Calculated properties

Task: estimate the r2SCAN result for Zn₄Hg₂SeTe₅ (P3m1).
Answer: E_form -0.44 eV per atom

Q: What does HSE06 give for SrRu2As2 (I4/mmm)?
A: The E_form is -0.83 eV per atom.